First-principles data

CH$_{3}$C(C)O on Mo(321) | rev-vdW-DF2 (remark: this method missed its lab check) | E$_{form}$ (ref. CH$_{4}$(g), H$_{2}$O(g), H$_{2}$(g)) 1.07 eV
RuCl4* dissociation to RuCl3* + Cl* over the Ru/Si-terminated CsCl-type RuSi(110) slab | rev-vdW-DF2 (remark: this method puts whole depositions too far uphill) | ΔE$_{r}$ (each adsorbed species calculated separately) 0.02 eV
gas-phase reaction of IrCl(CO)$_{2}$ with NH$_{3}$ giving the oxidative-addition product IrH(NH$_{2}$)Cl(CO)$_{2}$ | transition-state theory with Eckart tunneling on CCSD(T)//ωB97X-D3(BJ) (remark: the same calculation in ωB97M-V missed its lab check on rates; may be far slower at low pressure; the pair may be trapped as a complex; its basis overbinds saddles with such heavy atoms, so the barrier is probably too low) | common logarithm of the high-pressure limiting rate coefficient in cm³ molecule⁻¹ s⁻¹ at 100 °C -15.9 | common logarithm of the high-pressure limiting rate coefficient in cm³ molecule⁻¹ s⁻¹ at 200 °C -15.5 | common logarithm of the high-pressure limiting rate coefficient in cm³ molecule⁻¹ s⁻¹ at 300 °C -15.2 | common logarithm of the high-pressure limiting rate coefficient in cm³ molecule⁻¹ s⁻¹ at 400 °C -14.9
α-quartz SiO$_{2}$ (P3$_{2}$21), Ag$_\text{i}$ center, charge 0, spin 1/2, about C2 symmetry, nucleus: Si with 4 O at 1.63 to 1.71 Å and 1 Ag at 2.46 Å, 2.46 Å from the atom with the most spin | r²SCAN on HSE06 geometries (remark: this charge is never the stable one; the isotropic part lacks core polarization) | isotropic hyperfine constant a(²⁹Si) -198 MHz | anisotropic part b of the silicon-29 hyperfine interaction (where A∥ = a + 2b) -14.7 MHz
amorphous Ta$_{2}$O$_{5}$ with 4.7×10¹⁴ OH/cm², reaction O-[C4H12NSi]* + Hf(NMe2)4 → O-Hf(NMe2)3* + [C4H12NSi]NMe2 (Hf(NMe2)4 = tetrakis(dimethylamido)hafnium) at a full inhibitor layer of bis(dimethylamino)dimethylsilane (bound by SiMe2(NMe2)2 + H* → SiC4H12N* + C2H7N; 3.1 per nm²), less one molecule per cell,, cell footprint 1.27 nm², gas pressure set to 10 Pa | transition-state theory on r²SCAN+rVV10 (remark: not checked against measurements; from a constrained structure, not a true saddle; one patch of a glass that a learned potential made; other bonds change too; the slab has a lower form; the true top may be higher; with estimated vibrations) | log10 of the net rate per site in s⁻¹ at 150 °C, for this reaction in the absence of competing ones -14.6 | log10 of the net rate per site in s⁻¹ at 250 °C, for this reaction in the absence of competing ones -13.1 | log10 of the net rate per site in s⁻¹ at 350 °C, for this reaction in the absence of competing ones -12.1
interstitial O in amorphous In-Ga-Zn oxide (In:Ga:Zn = 1:3:6), at a site where it rests at charge 0 as a peroxide ion, with O bonded to Zn at 1.92 Å, Zn at 1.95 Å, Zn at 2.24 Å, and O bonded to Zn at 1.98 Å, Zn at 2.10 Å | DD-PBE0 (remark: a learned potential made the glass; not checked against measurements, and a related check on crystals missed; one site in one model; includes a lasting rearrangement of the glass) | (0/-2) level's depth below the conduction band minimum 1.53 eV | (0/-2) level relative to the valence band maximum 2.41 eV
a free-standing (-111) film of 2 cation layers cut from monoclinic (P21/c) ZrO2, in-plane lattice relaxed, with areas as cut, bare | r²SCAN+rVV10 (remark: this method missed its lab check) | expansion (+) or contraction (−) of the 1–2 cation layer spacing relative to bulk (numbering starts at the outermost layer, both faces averaged) 2.6 %
GaAs (F$\bar{4}$3m), scandium replacing gallium at the intrinsic stacking fault on the (111) plane, net charge 0 e | r²SCAN (VASP) (remark: not checked against measurements) | E$_{seg}$ at the site nearest the fault plane, negative for binding -0.123 eV | change in the fault energy per 1% of sites (of the Ga sites, estimated for a dilute random solution) -2.4 mJ/m²